First-principles data

Calculations on a Hf atom (in C6H16HfN2; bonded to 2 N, and to 3 O of the surface) of the adsorbed product of the step O-H* + O-Hf(NEtMe)3* → (O)2Hf(NEtMe)2* + HNEtMe (earlier: Hf(NEtMe)4 binds at O-H and loses NEtMe as HNEtMe) on hydroxylated monoclinic HfO₂ (001) facet with 7.6 μ-OH groups per nm² (adsorbed at a surface density of 0.95 × 10¹⁴ per cm²) with r2SCAN ΔSCF on r2SCAN+rVV10 geometries (remark: not checked against measurements; the product may have lower forms; less sure for a transition metal in a compound) yield a ΔBE(Hf 4f7/2) vs. Hf bonded to 4 N in Hf(NEtMe)4(g) of 0.71 eV, an initial-state part of the Hf 4f7/2 shift (relative to Hf bonded to 4 N in gaseous Hf(NEtMe)4) of 1.44 eV and a final-state (screening) part of the Hf 4f7/2 shift (relative to Hf bonded to 4 N in gaseous Hf(NEtMe)4) of -0.73 eV.